crystal & method & remark & effective workfunction Φ$_{eff}$ [eV] \\
\hline
Nb$_{3}$Ti–Al$_{2}$O$_{3}$ interface & DFT-r2SCAN & a learned potential made the glass; this method failed a lab check: effective work function on HfO₂ & 3.81 \\